crystal & symmetry & case & method & density of states N(E) averaged over approximately E$_{F}$ ± 0.4 eV [states/eV per atom] \\
\hline
Ti$_{4}$ZnGeC$_{2}$ & P-6m2, No. 187 & carbon-site nitrogen (N$_\text{C}$), 1-in-8 replacement & HSE06 & 0.318 \\
Pd$_{3}$Sn$_{2}$S$_{2}$ & I2$_{1}$3, No. 199 & neutral tin interstitial (Sn$_\text{i}$), 28-atom supercell & WC & 0.356 \\
Mn$_{2}$Ga & I4/mmm, No. 139 & - & LDA & 0.967 \\
Cu10Sn3 & P63/m & Bi substituting for Sn, 1 in 6 & PBEsol & 0.254 \\
TaWS$_{3}$Se & - & neutral tungsten vacancy (V$_\text{W}$) in a sheet, 36-atom supercell & PBEsol & 0.471 \\
LaIr4B4 & P42/n & P substituting for B, 1 in 16 & PBEsol & 0.332 \\
Ti$_{3}$TaAl$_{2}$N$_{2}$ & P3m1, No. 156 & nitrogen-site oxygen (O$_\text{N}$) (next to 3 Ta and 3 Ti), 1-in-8 replacement & PBEsol & 0.453 \\
ordered Ta$_{1.5}$Nb$_{0.5}$VC$_{3}$ & P4mm, No. 99 & neutral carbon vacancy (Vac$_\text{C}$) (next to 1 Nb and 5 Ta), 48-atom supercell & HSE06 & 0.339 \\